DFT results

formula & symmetry & theory & remark & highest Γ-point phonon frequency [cm-1] \\
\hline
MoTa5 & C2/m & EAM (force field) & without LO-TO splitting & 191 \\
CrV7 & I4/mmm & PET-OMat-S (machine-learned potential) & without LO-TO splitting & 275 \\